[hybrid DFT (HSE06)] H interstitial near the HfO2/GaAs(110) interface, 6.2 Å into the GaAs from interface 2, the lower (110) face of GaAs against HfO2, bonded to 1 As + 1 Ga at charge +1, bonded to 1 Ga at charge -1 (remark: one site in one model): spin-only total magnetic moment of the supercell, charge state -1 = 0.00 Bohr magnetons, closest-neighbor bond length of the H atom, to Ga, charge state -1 = 1.654 Å, intrinsic atomic orbital charge, H atom, q = -1 = -0.19 e